We ran r2SCAN+rVV10 on the reaction aniline → NHPh* + H* (by N-H scission, opening one of the surface's Si-O bonds) on α-cristobalite SiO2(101) with a surface OCH3 density of 4.9 nm⁻² (cell footprint 1.63 nm²) (remark: this method missed its lab check on barriers) and found that its activation energy E_a referenced to the adsorbed state is 2.17 eV and its transition-state energy referenced to the reactants at infinite separation is 1.54 eV.
When the reaction H2(g) + Cl* → H* + HCl(g) (exchange with a surface group; the two bonds swap partners) at a surface Si atom on Cl-covered Si(001)-2×1, strained by −1.5% in its plane (2.29 nm² cell) is calculated with r2SCAN+rVV10 (remark: not checked against measurements), the E_a (relative to the adsorbed state) is 2.05 eV, the apparent barrier referenced to separated reactants is 2.02 eV and the ΔE‡_rev (adsorbed products) is 1.40 eV.